Relaxed structures from a DFT study of these cases:
- interstitial O in IrAl (Pm-3m)
- off-center O on Ir's site in IrAl (Pm-3m)
- interstitial O next to a vacancy of Al in IrAl (Pm-3m)
- O at a vacancy of Ir near Ir on Al's site in IrAl (Pm-3m)

They can include metastable forms and reference structures, such as a clean host or a free molecule. Learned potentials proposed many of the starting structures, and made any amorphous part.

A periodic cell (Al108Ir108O), relaxed in r2SCAN:
217
Lattice="8.9818 8.9818 8.9818 -8.9818 8.9818 -8.9818 -8.9818 -8.9818 8.9818" pbc="T T T"
Ir -11.974 5.981 -5.981
Ir -5.99 5.981 -5.981
Ir -6.026 8.973 -5.971
Ir -8.982 8.899 -5.605
Al -10.474 4.485 -4.483
Al -7.49 4.485 -4.483
Al -4.494 4.492 -4.493
Al -4.5 7.488 -4.489
Al -4.504 10.471 -4.49
Al -10.501 7.435 -4.414
Al -7.463 7.435 -4.414
Ir -11.984 5.974 -2.974
Ir -8.982 5.956 -2.953
Ir -5.98 5.974 -2.974
Ir -5.977 8.979 -2.967
Ir -2.996 11.971 -2.997
Ir -8.982 8.955 -2.861
Al -10.483 1.493 -1.493
Al -7.48 1.493 -1.493
Al -10.485 4.474 -1.482
Al -7.478 4.474 -1.482
Al -4.483 4.486 -1.495
Al -10.483 7.475 -1.462
Al -7.48 7.475 -1.462
Al -4.484 7.483 -1.489
Al -4.488 10.48 -1.491
Ir -11.983 -0.001 0.001
Ir -8.982 0 0.003
Ir -5.98 -0.001 0.001
Ir -11.987 2.984 0.003
Ir -8.982 2.982 0.005
Ir -5.976 2.984 0.003
Ir -2.988 3.001 -0.013
Ir -8.982 5.968 0.014
Ir -5.981 5.98 0.008
Ir -2.988 5.989 0
Ir -8.982 8.979 0.037
Ir -5.977 8.98 0.011
Ir -2.99 8.985 0
Ir -2.99 11.977 0
Ir -2.992 14.963 -0.007
Al -13.497 -1.482 1.497
Al -10.485 -1.493 1.497
Al -7.479 -1.493 1.497
Al -4.466 -1.482 1.497
O 0 0.655 1.497
Al -13.498 1.476 1.497
Al -10.486 1.491 1.497
Al -7.478 1.491 1.497
Al -4.466 1.476 1.497
Al -1.549 1.575 1.497
Al -10.486 4.477 1.497
Al -7.478 4.477 1.497
Al -4.478 4.485 1.497
Al -1.469 4.499 1.497
Al 1.469 4.499 1.497
Al -10.481 7.478 1.497
Al -7.483 7.478 1.497
Al -4.483 7.482 1.497
Al -1.495 7.497 1.497
Al 1.495 7.497 1.497
Al -4.485 10.483 1.497
Al -1.495 10.482 1.497
Al 1.495 10.482 1.497
Al -4.484 13.477 1.497
Al -1.485 13.472 1.497
Al 1.485 13.472 1.497
Al -1.483 16.448 1.497
Al 1.483 16.448 1.497
Ir -11.983 -2.988 2.991
Ir -8.982 -2.984 2.99
Ir -5.981 -2.988 2.991
Ir -11.983 -0.001 2.993
Ir -8.982 0 2.991
Ir -5.98 -0.001 2.993
Ir -2.955 -0.009 3.011
Ir -11.987 2.984 2.991
Ir -8.982 2.982 2.989
Ir -5.976 2.984 2.991
Ir -2.988 3.001 3.006
Ir 2.988 3.001 3.006
Ir -8.982 5.968 2.98
Ir -5.981 5.98 2.986
Ir -2.988 5.989 2.994
Ir 0 6.033 2.996
Ir 2.988 5.989 2.994
Ir -8.982 8.979 2.957
Ir -5.977 8.98 2.983
Ir -2.99 8.985 2.994
Ir 0 8.997 2.998
Ir 2.99 8.985 2.994
Ir -2.99 11.977 2.994
Ir 0 11.967 2.999
Ir 2.99 11.977 2.994
Ir 0 14.947 3.001
Ir 0 3.066 3.061
Al -4.488 -4.489 4.488
Al -10.482 -1.492 4.486
Al -7.481 -1.492 4.486
Al -4.482 -1.494 4.493
Al -10.483 1.493 4.487
Al -7.48 1.493 4.487
Al -4.477 1.489 4.492
Al -1.498 1.517 4.547
Al 1.498 1.517 4.547
Al -10.485 4.474 4.476
Al -7.478 4.474 4.476
Al -4.483 4.486 4.489
Al -1.494 4.509 4.509
Al 1.494 4.509 4.509
Al 4.483 4.486 4.489
Al -10.483 7.475 4.456
Al -7.48 7.475 4.456
Al -4.484 7.483 4.483
Al -1.496 7.493 4.494
Al 1.496 7.493 4.494
Al 4.484 7.483 4.483
Al -4.488 10.48 4.485
Al -1.497 10.479 4.495
Al 1.497 10.479 4.495
Ir -8.982 5.956 5.947
Ir -8.982 8.955 5.855
Ir -11.976 -2.99 5.984
Ir -8.982 -2.98 5.977
Ir -5.988 -2.99 5.984
Ir -11.974 0 5.988
Ir -8.982 0.002 5.982
Ir -5.989 0 5.988
Ir -3.004 -0.003 6.015
Ir -8.982 2.982 5.979
Ir -5.985 2.989 5.985
Ir -2.995 2.998 6.004
Ir 0 3.01 6.033
Ir 2.995 2.998 6.004
Ir -11.984 5.974 5.968
Ir -5.98 5.974 5.968
Ir -2.994 5.992 5.992
Ir 0 6.002 5.999
Ir 2.994 5.992 5.992
Ir -5.977 8.979 5.961
Ir -2.992 8.982 5.988
Ir 0 8.984 5.994
Ir 2.992 8.982 5.988
Ir -2.996 11.971 5.991
Ir 0 11.964 5.997
Ir 2.996 11.971 5.991
Al -10.501 7.435 7.408
Al -7.463 7.435 7.408
Al -10.476 -4.473 7.467
Al -7.488 -4.473 7.467
Al -4.498 -4.495 7.486
Al -10.478 -1.489 7.481
Al -7.486 -1.489 7.481
Al -4.497 -1.499 7.493
Al -10.479 1.497 7.481
Al -7.485 1.497 7.481
Al -4.494 1.499 7.491
Al -1.493 1.495 7.512
Al 1.493 1.495 7.512
Al -10.474 4.485 7.477
Al -7.49 4.485 7.477
Al -4.494 4.492 7.487
Al -1.5 4.5 7.498
Al 1.5 4.5 7.498
Al 4.494 4.492 7.487
Al -4.5 7.488 7.483
Al -1.501 7.49 7.49
Al 1.501 7.49 7.49
Al 4.5 7.488 7.483
Al -4.504 10.471 7.484
Al 4.504 10.471 7.484
Ir -8.982 8.899 8.599
Ir -8.982 -5.915 8.915
Ir -5.993 -5.981 8.969
Ir -5.994 -2.992 8.982
Ir -3.001 -3.002 8.99
Ir -8.982 -2.948 8.98
Ir -8.982 0.015 8.978
Ir -5.992 0.003 8.982
Ir -3.005 -0.001 8.992
Ir -8.982 2.986 8.976
Ir -5.991 2.995 8.981
Ir -2.998 2.998 8.988
Ir 0 3.006 8.997
Ir 2.998 2.998 8.988
Ir -8.982 5.966 8.974
Ir -5.99 5.981 8.975
Ir -3.001 5.994 8.985
Ir 0 5.998 8.986
Ir 3.001 5.994 8.985
Ir -6.026 8.973 8.965
Ir 6.026 8.973 8.965
Al -7.432 -7.407 10.479
Al -4.504 -4.497 10.479
Al -4.499 -1.5 10.479
Al -4.497 1.501 10.479
Al -1.499 1.499 10.479
Al 1.499 1.499 10.479
Al -4.498 4.495 10.479
Al -1.501 4.5 10.479
Al 1.501 4.5 10.479
Ir -3.001 -3.002 11.968
Ir -3.005 -0.001 11.965
Ir -2.998 2.998 11.97
Ir 0 3.006 11.961
Ir 2.998 2.998 11.97
Al -1.493 1.495 13.446
Al 1.493 1.495 13.446
Al -4.494 1.499 13.466
Al -1.5 4.5 13.459
Al 1.5 4.5 13.459
Ir -3.004 -0.003 14.943
Ir 0 3.01 14.925
Ir -2.995 2.998 14.954
Ir 2.995 2.998 14.954
Al -1.498 1.517 16.411
Al 1.498 1.517 16.411

A periodic cell (Al108Ir107O), relaxed in r2SCAN:
216
Lattice="8.9818 8.9818 8.9818 -8.9818 8.9818 -8.9818 -8.9818 -8.9818 8.9818" pbc="T T T"
Al -7.576 10.356 -7.576
Ir -8.982 5.984 -5.985
Ir -5.99 8.974 -5.99
Ir -6.001 11.959 -6.001
Ir -8.982 8.953 -5.938
Al -10.48 4.495 -4.495
Al -7.483 4.495 -4.495
Al -4.487 4.485 -4.487
Al -10.479 7.481 -4.487
Al -7.485 7.481 -4.487
Al -4.5 7.486 -4.5
Al -4.502 10.475 -4.502
Ir -11.979 2.991 -2.991
Ir -8.982 2.992 -2.993
Ir -5.985 2.991 -2.991
Ir -11.978 5.984 -2.992
Ir -8.982 5.981 -2.989
Ir -5.986 5.984 -2.992
Ir -2.997 5.993 -2.997
Ir -5.988 8.981 -2.993
Ir -2.997 8.985 -2.997
Ir -2.997 11.974 -2.997
Ir -2.987 14.973 -2.987
Al -13.483 1.49 -1.484
Al -10.477 1.495 -1.496
Al -7.486 1.495 -1.496
Al -4.481 1.49 -1.484
Al -10.482 4.488 -1.497
Al -7.482 4.488 -1.497
Al -4.478 4.477 -1.492
Al -1.514 4.518 -1.514
Al -10.479 7.482 -1.494
Al -7.485 7.482 -1.494
Al -4.494 7.487 -1.499
Al -1.497 7.498 -1.497
Al -4.493 10.481 -1.5
Al -1.498 10.481 -1.498
Al -1.495 13.475 -1.495
Al -1.424 16.525 -1.424
Ir -11.94 -0.002 0
Ir -6.023 -0.002 0
O 0 1.172 0
Ir -11.976 2.994 0
Ir -8.982 2.995 0
Ir -5.988 2.994 0
Ir -2.963 2.979 0
Ir 0 3.272 0
Ir -11.976 5.985 0
Ir -8.982 5.982 0
Ir -5.987 5.985 0
Ir -3.003 6 0
Ir 0 6.066 0
Ir -8.982 8.979 0
Ir -5.987 8.981 0
Ir -3 8.989 0
Ir 0 8.997 0
Ir -2.998 11.976 0
Ir 0 11.955 0
Ir 0 14.938 0
Al -1.405 1.374 1.405
Al -1.424 16.525 1.424
Al 1.424 16.525 1.424
Al -13.483 1.49 1.484
Al -10.477 1.495 1.496
Al -7.486 1.495 1.496
Al -4.481 1.49 1.484
Al -10.482 4.488 1.497
Al -7.482 4.488 1.497
Al -4.478 4.477 1.492
Al -1.514 4.518 1.514
Al 1.514 4.518 1.514
Al -10.479 7.482 1.494
Al -7.485 7.482 1.494
Al -4.494 7.487 1.499
Al -1.497 7.498 1.497
Al 1.497 7.498 1.497
Al -4.493 10.481 1.5
Al -1.498 10.481 1.498
Al 1.498 10.481 1.498
Al -1.495 13.475 1.495
Al 1.495 13.475 1.495
Ir -11.975 -0.001 2.994
Ir -8.982 -0.001 2.995
Ir -5.989 -0.001 2.994
Ir -2.992 -0.008 2.992
Ir -11.979 2.991 2.991
Ir -8.982 2.992 2.993
Ir -5.985 2.991 2.991
Ir -2.981 2.977 2.981
Ir 0 2.979 2.963
Ir -11.978 5.984 2.992
Ir -8.982 5.981 2.989
Ir -5.986 5.984 2.992
Ir -2.997 5.993 2.997
Ir 0 6 3.003
Ir 2.997 5.993 2.997
Ir -5.988 8.981 2.993
Ir -2.997 8.985 2.997
Ir 0 8.989 3
Ir 2.997 8.985 2.997
Ir -2.997 11.974 2.997
Ir 0 11.976 2.998
Ir 2.997 11.974 2.997
Ir -2.987 14.973 2.987
Ir 2.987 14.973 2.987
Al -10.474 -4.505 4.504
Al -7.489 -4.505 4.504
Al -4.495 -4.497 4.495
Al -10.481 -1.495 4.488
Al -7.482 -1.495 4.488
Al -4.482 -1.496 4.482
Al -10.482 1.499 4.488
Al -7.482 1.499 4.488
Al -4.479 1.493 4.479
Al -1.484 1.49 4.481
Al 1.484 1.49 4.481
Al -10.48 4.495 4.495
Al -7.483 4.495 4.495
Al -4.487 4.485 4.487
Al -1.492 4.477 4.478
Al 1.492 4.477 4.478
Al 4.487 4.485 4.487
Al -10.479 7.481 4.487
Al -7.485 7.481 4.487
Al -4.5 7.486 4.5
Al -1.499 7.487 4.494
Al 1.499 7.487 4.494
Al 4.5 7.486 4.5
Al -4.502 10.475 4.502
Al -1.5 10.481 4.493
Al 1.5 10.481 4.493
Al 4.502 10.475 4.502
Ir -8.982 8.953 5.938
Ir -8.982 -6.002 6.018
Ir -8.982 -2.982 5.979
Ir -5.985 -2.989 5.985
Ir -8.982 0.007 5.982
Ir -5.985 0.003 5.985
Ir -2.994 -0.001 5.989
Ir 0 -0.002 6.023
Ir -8.982 2.994 5.984
Ir -5.985 2.993 5.985
Ir -2.991 2.991 5.985
Ir 0 2.994 5.988
Ir 2.991 2.991 5.985
Ir -8.982 5.984 5.985
Ir -5.995 5.991 5.995
Ir -2.992 5.984 5.986
Ir 0 5.985 5.987
Ir 2.992 5.984 5.986
Ir -5.99 8.974 5.99
Ir -2.993 8.981 5.988
Ir 0 8.981 5.987
Ir 2.993 8.981 5.988
Ir 5.99 8.974 5.99
Ir -6.001 11.959 6.001
Ir 6.001 11.959 6.001
Al -7.467 -4.464 7.467
Al -4.504 -4.505 7.489
Al -7.484 -1.484 7.484
Al -4.488 -1.495 7.482
Al -7.484 1.5 7.484
Al -4.488 1.499 7.482
Al -1.496 1.495 7.486
Al 1.496 1.495 7.486
Al -7.487 4.493 7.487
Al -4.495 4.495 7.483
Al -1.497 4.488 7.482
Al 1.497 4.488 7.482
Al 4.495 4.495 7.483
Al -4.487 7.481 7.485
Al -1.494 7.482 7.485
Al 1.494 7.482 7.485
Al 4.487 7.481 7.485
Al -7.558 7.543 7.558
Al -7.576 10.356 7.576
Al 7.576 10.356 7.576
Ir -6.018 -6.002 8.982
Ir -5.979 -2.982 8.982
Ir -5.982 0.007 8.982
Ir -2.995 -0.001 8.982
Ir -5.984 2.994 8.982
Ir -2.993 2.992 8.982
Ir 0 2.995 8.982
Ir 2.993 2.992 8.982
Ir -5.985 5.984 8.982
Ir -2.989 5.981 8.982
Ir 0 5.982 8.982
Ir 2.989 5.981 8.982
Ir 5.985 5.984 8.982
Ir -5.938 8.953 8.982
Ir 0 8.979 8.982
Ir 5.938 8.953 8.982
Al -4.504 -4.505 10.474
Al -4.488 -1.495 10.481
Al -4.488 1.499 10.482
Al -1.496 1.495 10.477
Al 1.496 1.495 10.477
Al -4.495 4.495 10.48
Al -1.497 4.488 10.482
Al 1.497 4.488 10.482
Al 4.495 4.495 10.48
Al -4.487 7.481 10.479
Al -1.494 7.482 10.479
Al 1.494 7.482 10.479
Al 4.487 7.481 10.479
Ir 0 -0.002 11.94
Ir -2.994 -0.001 11.975
Ir -2.991 2.991 11.979
Ir 0 2.994 11.976
Ir 2.991 2.991 11.979
Ir -2.992 5.984 11.978
Ir 0 5.985 11.976
Ir 2.992 5.984 11.978
Al -1.484 1.49 13.483
Al 1.484 1.49 13.483

A periodic cell (Al107Ir108O), relaxed in r2SCAN:
216
Lattice="8.9818 8.9818 8.9818 -8.9818 8.9818 -8.9818 -8.9818 -8.9818 8.9818" pbc="T T T"
Ir -5.97 8.994 -5.943
Ir -5.981 11.951 -5.671
Al -10.464 4.503 -4.504
Al -7.482 4.498 -4.495
Al -4.497 4.499 -4.496
Al -7.483 7.503 -4.498
Al -4.51 7.506 -4.503
Al -7.513 10.441 -4.461
Al -4.474 10.465 -4.435
Al -4.479 13.471 -4.441
Ir -5.988 2.995 -2.996
Ir -8.98 5.991 -2.995
Ir -5.988 5.987 -2.993
Ir -2.996 5.989 -2.998
Ir -5.989 8.971 -2.952
Ir -2.988 8.978 -2.979
Ir -2.972 11.977 -2.962
Ir -5.966 11.977 -2.879
Al -10.483 1.503 -1.5
Al -7.486 1.5 -1.498
Al -4.489 1.5 -1.496
Al -13.46 4.489 -1.547
Al -10.485 4.485 -1.501
Al -7.486 4.492 -1.5
Al -4.488 4.488 -1.497
Al -7.487 7.478 -1.487
Al -4.486 7.476 -1.489
Al -4.486 10.476 -1.468
Al -1.486 10.475 -1.488
Al -4.482 13.479 -1.469
Al -1.483 13.485 -1.484
Ir -14.963 2.969 -0.316
Ir -11.972 0.012 0
Ir -8.983 0.008 0.001
Ir -5.991 0.008 0.001
Ir -2.995 0.016 0.007
Ir -11.98 2.99 -0.004
Ir -8.981 2.995 -0.003
Ir -5.997 2.996 -0.002
Ir -3.014 2.991 0.005
Ir -8.989 5.981 0.002
Ir -5.988 5.981 0.002
Ir -2.986 5.978 0.002
Ir -5.985 8.969 0.015
Ir -2.986 8.976 0.007
Ir -2.977 11.978 0.011
Al -13.504 -1.457 1.497
Al -10.49 -1.483 1.497
Al -7.488 -1.487 1.497
Al -4.481 -1.482 1.497
Al -1.469 -1.464 1.497
Al -16.447 -1.391 1.497
Al -13.568 1.518 1.497
Al -10.495 1.51 1.497
Al -7.488 1.503 1.497
Al -4.488 1.504 1.497
Al -1.398 1.528 1.497
Al -1.462 4.446 1.497
Al -13.497 4.458 1.497
Al -10.495 4.474 1.497
Al -7.489 4.487 1.497
Al -4.488 4.484 1.497
Al 1.442 4.492 1.497
Al -7.489 7.476 1.497
Al -4.483 7.473 1.497
Al -1.487 7.472 1.497
Al -4.485 10.477 1.497
Al -1.486 10.474 1.497
Al -1.482 13.484 1.497
Ir -11.985 -2.984 2.99
Ir -8.987 -2.985 2.987
Ir -5.985 -2.979 2.984
Ir -2.982 -2.981 2.987
Ir -11.972 0.012 2.994
Ir -8.983 0.008 2.993
Ir -5.991 0.008 2.993
Ir -2.995 0.016 2.987
Ir -0.001 0.01 3.01
Ir -11.98 2.99 2.998
Ir -8.981 2.995 2.997
Ir -5.997 2.996 2.996
Ir -3.014 2.991 2.989
Ir -8.989 5.981 2.992
Ir -5.988 5.981 2.992
Ir -2.986 5.978 2.992
Ir 0.002 5.991 3.003
Ir 2.989 5.957 3.006
Ir -5.985 8.969 2.979
Ir -2.986 8.976 2.987
Ir 0.007 8.977 2.993
Ir 2.994 8.978 2.994
Ir -2.977 11.978 2.983
Ir 0.009 11.974 2.992
Ir 2.994 11.973 2.993
Ir 0.014 14.973 2.986
Ir 2.989 14.969 2.989
Ir -0.036 3.01 3.103
Al -10.489 -1.487 4.483
Al -7.487 -1.49 4.483
Al -4.48 -1.484 4.479
Al -1.471 -1.469 4.468
Al -10.483 1.503 4.493
Al -7.486 1.5 4.492
Al -4.489 1.5 4.49
Al -1.494 1.498 4.499
Al -10.485 4.485 4.495
Al -7.486 4.492 4.494
Al -4.488 4.488 4.491
Al -1.493 4.475 4.5
Al -7.487 7.478 4.481
Al -4.486 7.476 4.483
Al -1.493 7.478 4.49
Al 1.502 7.477 4.495
Al 4.486 7.475 4.493
Al -4.486 10.476 4.462
Al -1.486 10.475 4.482
Al 1.5 10.477 4.49
Al 4.489 10.477 4.49
Al -4.482 13.479 4.463
Al 1.481 4.501 4.556
Ir -5.989 8.971 5.946
Ir -5.966 11.977 5.873
Ir -8.987 -2.987 5.969
Ir -5.984 -2.98 5.961
Ir -2.986 -2.987 5.972
Ir -8.98 0.001 5.987
Ir -5.987 0.004 5.986
Ir -2.994 0 5.99
Ir -0.003 -0.003 6.019
Ir -8.976 2.996 5.992
Ir -5.988 2.995 5.99
Ir -3 2.994 5.995
Ir -8.98 5.991 5.989
Ir -5.988 5.987 5.987
Ir -2.996 5.989 5.992
Ir -0.006 5.994 6.007
Ir 2.997 6.002 6.015
Ir 5.996 5.995 6.004
Ir -2.988 8.978 5.973
Ir 0.002 8.983 5.988
Ir 2.995 8.986 5.99
Ir -2.972 11.977 5.956
Ir 0.006 11.977 5.983
Ir 5.982 11.976 5.98
Ir -0.005 2.991 6.05
Al -7.501 -4.481 7.42
Al -4.474 10.465 7.429
Al -10.475 -4.506 7.476
Al -10.474 -1.504 7.486
Al -7.48 -1.505 7.481
Al -4.496 -1.507 7.483
Al -1.504 -1.504 7.488
Al -7.482 1.495 7.485
Al -4.493 1.495 7.486
Al -1.504 1.494 7.499
Al 1.501 1.499 7.513
Al -7.482 4.498 7.489
Al -4.497 4.499 7.49
Al -1.505 4.495 7.498
Al 1.5 4.489 7.513
Al -7.483 7.503 7.492
Al -4.51 7.506 7.497
Al -1.507 7.495 7.493
Al 1.495 7.492 7.493
Al 4.502 7.498 7.497
Al -7.513 10.441 7.455
Ir -9.018 -5.972 8.873
Ir -5.97 8.994 8.937
Ir -8.98 -2.99 8.973
Ir -5.993 -3.025 8.969
Ir -3.002 -3.003 8.978
Ir -8.975 -0.005 8.983
Ir -5.988 -0.004 8.981
Ir -3.003 -0.008 8.985
Ir -0.006 -0.007 8.992
Ir -8.973 2.992 8.984
Ir -5.988 2.991 8.982
Ir -3.004 2.995 8.986
Ir -0.011 2.996 9.002
Ir 2.998 2.996 9.015
Ir -8.968 5.991 8.99
Ir -5.993 5.987 8.987
Ir -3.003 5.998 8.985
Ir -0.005 5.997 8.989
Ir 2.997 6.002 8.992
Ir 6 6 8.989
O -6.797 -6.118 10.479
Al -7.471 -1.517 10.479
Al -4.51 -1.521 10.479
Al -1.509 -1.509 10.479
Al -7.481 1.493 10.479
Al -4.496 1.493 10.479
Al -1.506 1.492 10.479
Al 1.496 1.494 10.479
Al -7.48 4.501 10.479
Al -4.499 4.5 10.479
Al -1.508 4.5 10.479
Al 1.496 4.497 10.479
Al 4.5 4.499 10.479
Ir 2.998 2.996 11.942
Ir -3.002 -3.003 11.98
Ir -3.003 -0.008 11.973
Ir -0.006 -0.007 11.965
Ir -3.004 2.995 11.971
Ir -0.011 2.996 11.955
Al 1.501 1.499 13.444
Al 1.5 4.489 13.445
Al -1.504 -1.504 13.469
Al -1.504 1.494 13.458
Al -1.505 4.495 13.46
Ir -0.003 -0.003 14.938
Ir -0.005 2.991 14.907
Ir -2.994 0 14.967
Al -1.471 -1.469 16.489
Al -1.494 1.498 16.458
Ir -0.001 0.01 17.948

A periodic cell (Al107Ir108O), relaxed in r2SCAN:
216
Lattice="8.9818 8.9818 8.9818 -8.9818 8.9818 -8.9818 -8.9818 -8.9818 8.9818" pbc="T T T"
Al -10.381 7.559 -7.418
Al -7.556 7.63 -7.393
Ir -7.713 10.215 -7.221
Al -10.345 7.591 -4.597
Al -7.556 10.387 -4.636
Al -10.47 4.508 -4.506
Al -4.494 4.494 -4.492
Al -7.515 7.54 -4.546
Ir -11.974 2.997 -2.995
Ir -8.982 2.997 -2.994
Ir -5.985 2.992 -2.993
Ir -11.962 5.998 -3.004
Ir -8.975 5.991 -2.997
Ir -5.987 5.988 -2.994
Ir -2.985 5.978 -2.984
Ir -8.947 8.985 -2.963
Ir -5.978 8.982 -2.983
Ir -2.982 8.981 -2.979
Ir -5.994 11.964 -2.995
Ir -2.987 11.978 -2.988
Al -16.457 1.501 -1.481
Al -13.481 1.496 -1.487
Al -10.481 1.501 -1.498
Al -7.487 1.502 -1.501
Al -4.479 1.493 -1.485
Al -13.483 4.478 -1.484
Al -10.48 4.501 -1.507
Al -7.487 4.5 -1.506
Al -4.481 4.481 -1.487
Al -1.489 4.473 -1.479
Al -7.48 7.49 -1.497
Al -4.494 7.486 -1.5
Al -1.494 7.481 -1.49
Al -7.481 10.477 -1.502
Al -4.493 10.481 -1.501
Al -1.495 10.483 -1.491
Al -4.49 13.471 -1.497
Al -1.491 13.485 -1.484
Ir -2.991 0 0.032
Ir -14.97 2.985 0.009
Ir -11.968 2.991 0.002
Ir -8.983 2.997 -0.003
Ir -5.997 2.997 -0.003
Ir -2.986 2.977 0.017
Ir -8.982 5.988 -0.003
Ir -5.985 5.986 0.001
Ir -2.993 5.988 0.004
Ir 0.001 5.999 0.002
Ir -8.98 8.981 0.03
Ir -5.981 8.983 0.006
Ir -2.991 8.984 0.005
Ir 0.002 8.986 0.001
Ir -5.984 11.976 0.005
Ir -2.99 11.98 0.005
Ir 0.003 11.976 0.001
Ir -2.984 14.977 0.011
Al -10.475 -1.499 1.498
Al -7.496 -1.499 1.498
Al -13.493 1.496 1.498
Al -10.481 1.493 1.501
Al -7.497 1.497 1.497
Al -4.518 1.515 1.479
Al -10.481 4.492 1.493
Al -7.487 4.495 1.492
Al -4.479 4.479 1.501
Al -1.502 4.492 1.503
Al -7.484 7.485 1.497
Al -4.49 7.485 1.496
Al -1.495 7.49 1.501
Al 1.496 7.487 1.502
Al -7.483 10.477 1.498
Al -4.487 10.484 1.498
Al -1.495 10.481 1.5
Al 1.499 10.478 1.499
Al -1.485 13.488 1.511
Al 1.501 13.477 1.499
Al -1.297 1.391 1.603
Ir -2.981 -2.963 2.995
Ir -14.812 -0.039 3.033
Ir -11.923 -0.011 3.005
Ir -8.988 -0.002 2.995
Ir -6.066 -0.001 2.994
Ir -3.277 0.001 2.993
O -1.192 0.008 2.986
Ir -11.962 2.997 2.995
Ir -8.983 2.999 2.994
Ir -6.002 3.004 2.993
Ir -2.991 2.962 2.994
Ir -0.011 3.141 3.016
Ir -8.982 5.985 2.989
Ir -5.988 5.988 2.992
Ir -3.002 5.996 2.995
Ir -0.006 6.044 3.003
Ir -8.98 8.98 2.987
Ir -5.983 8.982 2.989
Ir -2.996 8.987 2.995
Ir 0.002 8.989 2.995
Ir 0.002 11.946 2.995
Ir -5.985 11.976 2.993
Ir -2.993 11.979 2.995
Ir 0.034 14.939 2.991
Al -1.399 1.43 4.417
Al -7.485 -4.496 4.495
Al -4.478 -4.48 4.491
Al -13.447 -1.517 4.511
Al -10.472 -1.502 4.496
Al -7.494 -1.5 4.494
Al -4.518 -1.515 4.509
Al -13.46 1.502 4.498
Al -10.475 1.496 4.493
Al -7.496 1.496 4.493
Al -4.521 1.514 4.507
Al -10.481 4.49 4.491
Al -7.486 4.492 4.491
Al -4.478 4.478 4.485
Al -1.508 4.499 4.494
Al 1.506 4.503 4.497
Al 4.483 4.481 4.49
Al -7.484 7.484 4.484
Al -4.491 7.485 4.491
Al -1.498 7.491 4.493
Al 1.498 7.491 4.491
Al 4.491 7.484 4.491
Al -7.486 10.474 4.488
Al -4.488 10.483 4.491
Al -1.496 10.481 4.491
Al 1.498 10.479 4.491
Al 4.492 10.479 4.491
Al 1.501 13.472 4.486
Ir -8.988 8.973 5.932
Ir -8.981 -2.999 5.993
Ir -5.993 -3.001 5.995
Ir -8.982 -0.001 5.997
Ir -5.997 -0.001 5.999
Ir -2.981 -0.001 5.957
Ir -8.981 2.995 5.992
Ir -5.993 2.997 5.992
Ir -2.984 2.983 5.981
Ir 0.009 2.992 5.988
Ir -8.981 5.98 5.98
Ir -5.985 5.984 5.983
Ir -2.995 5.989 5.989
Ir 0 5.996 5.996
Ir 2.997 5.993 5.992
Ir 5.986 5.986 5.987
Ir -5.981 8.98 5.97
Ir -2.993 8.983 5.987
Ir 0 8.987 5.991
Ir 2.994 8.984 5.988
Ir 5.98 8.981 5.98
Ir -5.988 11.972 5.98
Ir 5.988 11.971 5.987
Al -7.487 -4.508 7.502
Al -7.485 -1.501 7.49
Al -4.478 -1.497 7.474
Al -1.489 -1.482 7.468
Al -7.485 1.5 7.489
Al -4.478 1.491 7.473
Al -1.485 1.483 7.47
Al -7.485 4.501 7.496
Al -4.49 4.491 7.487
Al -1.491 4.478 7.472
Al 1.497 4.48 7.474
Al -7.476 7.479 7.473
Al -4.499 7.486 7.494
Al -1.499 7.485 7.485
Al 1.496 7.484 7.484
Al 4.504 7.491 7.498
Al 7.474 7.481 7.477
Al 7.48 10.473 7.484
Ir -8.993 8.959 8.834
Ir -8.98 -5.981 8.975
Ir -5.988 -2.986 8.985
Ir -2.993 -2.993 8.978
Ir -5.985 0.001 8.982
Ir -2.993 -0.001 8.978
Ir -5.984 2.989 8.981
Ir -2.99 2.989 8.977
Ir 0.003 2.993 8.982
Ir -8.973 5.988 8.984
Ir -5.994 5.989 8.994
Ir -2.987 5.982 8.98
Ir 0 5.984 8.981
Ir 2.989 5.984 8.979
Ir -5.972 8.976 8.964
Ir -2.98 8.98 8.978
Ir -0.001 8.982 8.977
Ir 2.98 8.982 8.972
Al -7.476 -4.506 10.475
Al -4.499 -4.501 10.48
Al -4.488 -1.497 10.475
Al -1.496 -1.497 10.476
Al -4.487 1.496 10.474
Al -1.495 1.494 10.477
Al -4.493 4.495 10.477
Al -1.495 4.485 10.474
Al 1.497 4.487 10.476
Al 4.504 4.502 10.485
Al -4.478 7.478 10.474
Al 4.46 7.468 10.461
Ir -5.972 -5.97 11.982
Ir -5.981 -2.976 11.977
Ir -2.993 -2.993 11.974
Ir -5.983 0.005 11.975
Ir -2.996 -0.001 11.971
Ir -5.981 2.988 11.975
Ir -2.991 2.989 11.973
Ir 0.002 2.993 11.971
Ir -5.978 5.977 11.976
Ir -2.982 5.973 11.977
Ir -0.001 5.978 11.977
Ir 2.985 5.977 11.977
Al -1.498 -1.499 13.466
Al -1.495 1.493 13.468
Al -1.494 4.484 13.477
Ir 0.001 2.991 14.958
